MgIn₂S₄ (magnesium indium sulfide) (I4₁/amd, tetragonal), substitutional Na impurity at the Mg site, 1-in-4 replacement by DFT (r2SCAN) → substitution energy 2.4 eV
α-copper indium diselenide, substitutional Cd impurity at the In site, 1-in-8 replacement by DFT (r2SCAN) (remark: doubtful: it includes the strain energy of another functional's geometry) → substitution energy 0.3 eV
GaAlAsSb (Pmm2), Pb substituting for Ga, 1 in 8 by revPBE+D3(BJ) (remark: doubtful: it includes the strain energy of another functional's geometry) → substitution energy 1.2 eV
CdZnSSe (R3m, rhombohedral), substitutional Ga impurity at the Zn site (next to 4 S), 1-in-8 replacement by SevenNet-l3i5+D3(BJ) (machine-learned potential) → substitution energy 0.5 eV
NaLaOSe (R3m), As substituting for Se, 1 in 13 by MACE-MPA-0 (machine-learned potential) → substitution energy 2.4 eV
TaWO₄ (Cmmm, orthorhombic), substitutional N impurity at the O site (next to 2 Ta and 1 W), 1-in-16 replacement by DFT (r2SCAN) → substitution energy 2.5 eV
Te₅Se (C2, monoclinic), substitutional Sb impurity at the Se site, 1-in-6 replacement by rev-vdW-DF2 (remark: doubtful: it includes the strain energy of another functional's geometry) → substitution energy 0.0 eV
InAlPAs (P3m1, trigonal), substitutional C impurity at the As site, 1-in-9 replacement by DFT-PBE → substitution energy 2.2 eV
SiP (silicon phosphide), substitutional As impurity at the P site (site 2 of 3) in a sheet, 1-in-18 replacement by MACE-MPA-0 (machine-learned potential) → substitution energy 0.0 eV
B₅P₃As₂ (Imm2, orthorhombic), substitutional Ge impurity at the P site (site 2 of 2), 1-in-9 replacement by DFT (r2SCAN) (remark: doubtful) → substitution energy 2.1 eV
Sn₂Si₃C₅ (P3m1, trigonal), substitutional P impurity at the C site (site 5 of 5), 1-in-15 replacement by AM05 (remark: doubtful: it includes the strain energy of another functional's geometry) → substitution energy 0.6 eV
Pb₅SnS₃Se₃ (P1, triclinic), substitutional P impurity at the S site (next to 5 Pb and 1 Sn), 1-in-6 replacement by DFT-PBE (remark: doubtful: it includes the strain energy of another functional's geometry) → substitution energy 1.7 eV